Computed values

Q: What does LAK on r2SCAN geometries give for an In atom (neighbours O at 2.09, 2.09, 2.12, 2.13 and 2.30 Å; nearest metal Zn at 3.06 Å; 4.6 Å from the defect) at an O vacancy (charge +1; the missing O was bonded to 2 In, 1 Ga and 1 Zn; nearest metals Zn at 1.7 Å, Ga at 1.9 Å, In at 2.3 Å, In at 2.7 Å and Zn at 3.8 Å) in amorphous InGaZnO4 of low density (5.53 g/cm³) (remark: not checked against measurements; a learned potential made the glass; the isotropic part lacks core polarization; this form is never the stable one in HSE06)?
A: The Fermi contact term for ¹¹⁵In is 51.3 MHz, the A_min(¹¹⁵In) (hyperfine principal value of smallest magnitude) is 50.1 MHz, the ¹¹⁵In hyperfine interaction along the principal axis of second-strongest coupling is 50.5 MHz and the largest-magnitude principal value of the ¹¹⁵In hyperfine tensor is 53.5 MHz.